monoclinic P21/c Hf₀.₅Zr₀.₅O₂ with 6.25% cation-site Mg doping and 3.12% of O sites vacant for charge compensation, clamped to the polar phase's (001) plane at 0% biaxial strain, in its own lowest orientation, one quasi-random Hf15Zr15Mg2O62 cell | HSE06 on r2SCAN+rVV10 geometries (remark: not checked against measurements) | offset of the highest occupied level from that of the polar Pca2_1 film, aligned at the anions: -0.07 eV | anion-aligned conduction band edge, with the polar Pca21 film's conduction band edge as zero: -0.19 eV
polar orthorhombic (Pca21) Hf0.5Zr0.5O2 with Lu on 6.25% of the cation sites and compensating vacancies on 1.56% of the O sites, clamped to the polar phase's (111) plane at -2% biaxial strain, in its own lowest orientation, one quasi-random Hf15Zr15Lu2O63 cell | HSE06 on r2SCAN+rVV10 geometries (remark: not checked against measurements) | offset of the highest occupied level from that of the polar Pca2_1 film, aligned at the anions: 0.00 eV | anion-aligned conduction band edge, with the polar Pca21 film's conduction band edge as zero: 0.00 eV
polar orthorhombic (Pca21) Hf0.5Zr0.5O2 with Sr on 3.12% of the cation sites and compensating vacancies on 1.56% of the O sites, clamped to the polar phase's (001) plane at +3% biaxial strain, in its own lowest orientation, one quasi-random Zr16Hf15SrO63 cell | HSE06 on r2SCAN+rVV10 geometries (remark: not checked against measurements) | offset of the highest occupied level from that of the polar Pca2_1 film, aligned at the anions: -0.12 eV | anion-aligned conduction band edge, with the polar Pca21 film's conduction band edge as zero: 0.11 eV
Zn-doped antipolar orthorhombic Pbca Hf₀.₅Zr₀.₅O₂ with 3.12% Zn on the cation sites and 1.56% charge-compensating O vacancies on the O sites, clamped to the polar phase's (001) plane at -2% biaxial strain, in its own lowest orientation, one quasi-random Zr16Hf15ZnO63 cell | HSE06 on r2SCAN+rVV10 geometries (remark: not checked against measurements) | offset of the highest occupied level from that of the polar Pca2_1 film, aligned at the anions: -0.11 eV | anion-aligned conduction band edge, with the polar Pca21 film's conduction band edge as zero: 0.01 eV
monoclinic P21/c Hf₀.₅Zr₀.₅O₂ with 3.12% cation-site Be doping and 1.56% of O sites vacant for charge compensation, clamped to the polar phase's (001) plane at +2% biaxial strain, in its own lowest orientation, one quasi-random Zr16Hf15BeO63 cell | HSE06 on r2SCAN+rVV10 geometries (remark: not checked against measurements) | offset of the highest occupied level from that of the polar Pca2_1 film, aligned at the anions: 0.04 eV | anion-aligned conduction band edge, with the polar Pca21 film's conduction band edge as zero: -0.05 eV